Simulation summary

a-SiO$_{2}$ functionalized with OH at 4.1 groups/nm², Si atom (in H8NSi3; bonded to 2 H and N, and to O of the surface) of the adsorbed product of the step O-H* + SiH3(NSi2H6) → O-SiH2(NSi2H6)* + H2, coverage 0.69 per nm² by r²SCAN ΔSCF on r²SCAN+rVV10 geometries (remark: not checked against measurements; one small patch, and a learned potential made the glass; the surface is metastable, as it has a lower form; the product may have lower forms) => Si 2p3/2 core-level shift (CLS) referenced to Si coordinated by 3 H and N in gas-phase SiH$_{3}$(NSi$_{2}$H$_{6}$) 0.34 eV, initial-state part of the Si 2p3/2 shift (relative to Si bonded to 3 H and N in gaseous SiH3(NSi2H6)) 0.92 eV, final-state (screening) part of the Si 2p3/2 shift (relative to Si bonded to 3 H and N in gaseous SiH3(NSi2H6)) -0.58 eV
bare, unpassivated (110) RuAl, Si atom (in Cl2Si; bonded to 2 Cl, and to 2 Ru of the surface) of reacted Si2Cl6 (split into Cl3Si2 (on Ru) and 3 × Cl (on Al and Ru)), coverage 1.00 per nm² by r²SCAN ΔSCF on r²SCAN+rVV10 geometries (remark: not checked against measurements; other products may be lower) => Si 2p3/2 core-level shift relative to Si bonded to 3 Cl and one Si in gas-phase Si$_{2}$Cl$_{6}$ after adding the work function of the adsorbate-free surface -3.76 eV, initial-state component of the Si 2p3/2 binding-energy shift with respect to Si bonded to 3 Cl and another Si in the free Si$_{2}$Cl$_{6}$ molecule (vacuum-referenced by adding the adsorbate-free surface's work function) -1.16 eV, final-state effect on the silicon 2p3/2 core-level shift from silicon bonded to 3 Cl and another Si in an isolated Si$_{2}$Cl$_{6}$ molecule after vacuum-level alignment with the adsorbate-free surface's work function -2.60 eV
clean p(2×2)-reconstructed Si$_{0.5}$Ge$_{0.5}$(100) surface with asymmetric dimers, Si atom (in Cl2HSi; bonded to H and 2 Cl, and to Ge of the surface) of reacted SiHCl3 (split into Cl2HSi (on Ge) and Cl (on Si)), coverage 0.82 per nm² by PBEsol ΔSCF on r²SCAN+rVV10 geometries (remark: not checked against measurements; one random arrangement of the alloy; other products may be lower) => ΔBE(Si 2p3/2) vs. Si bonded to H and 3 Cl in SiHCl$_{3}$(g) -2.84 eV
Ru(0001), with a full layer of H in fcc hollows, Si atom (in C9H24NO3Si, which has no bond to the surface; bonded to 3 O and C) of reacted (3-aminopropyl)triethoxysilane (turned into C9H24NO3Si (with H from the slab, with no bond to the surface)), coverage 0.63 per nm² by RPBE ΔSCF on r²SCAN+rVV10 geometries (remark: not checked against measurements; other products may be lower; the hole is probably overscreened in this small cell) => core-level Si 2p3/2 binding-energy shift (relative to Si bonded to 3 O and C in gaseous APTES, after adding the adsorbate-free surface's work function) 0.78 eV